rhombohedral Ag5As (R32) | AM05 | calculated Eg: 0.00 eV